First-principles data

With DFT-HSE06, we obtain for Na2ZnPtO4 (space group P2/c) a formation enthalpy of -1.27 eV per atom.
With DFT-r2SCAN, we obtain for D022 Pd₃V (space group I4/mmm) a mass per unit volume of 10.60 g/cm^3, an energy above the convex hull of competing phases of -9 meV per atom, a cohesive energy per atom of 4.52 eV per atom and a D(EF) of 0.72 per eV per atom.
With DFT-r2SCAN, we obtain for rhombohedral Ni₁₆P₃₂S (space group R3) (NSP calculation) a formation enthalpy of -0.36 eV per atom.
Calculations on Sc31GaO32(O2)16 (space group Cm) with DFT-HSE06 yield a theoretical band gap including spin-orbit coupling of 5.28 eV.
With DFT-r2SCAN, we obtain for BiGa15Te8Se32 (space group I-4) a theoretical band gap including spin-orbit coupling of 1.23 eV.
With the study of a defect (r2SCAN, against HSE06's band edges), we obtain for Ga on Si's site in Cd2SnSiP4 (space group I-4) a mid-gap defect formation energy in the most favourable chemical-potential limit of 0.27 eV and a formation energy of the defect on its preferred site (Fermi level at midgap, most favourable chemical potentials) of 0.27 eV.
With HSE06+D3, we obtain for RuSeS (space group P213) a theoretical direct gap Eg^dir of 1.96 eV, a theoretical band gap including spin-orbit coupling of 1.54 eV, a mass per unit volume of 7.59 g/cm^3 and an energy above the convex hull of competing phases of 19 meV per atom.
With the study of doping limits (r2SCAN+rVV10, against HSE06's band edges), we obtain for monoclinic CGa₃N₃Si (space group Pm) an EC − EF at the n-type doping limit of 0.94 eV and a p-type Fermi-level pinning energy above the valence-band maximum of 2.10 eV.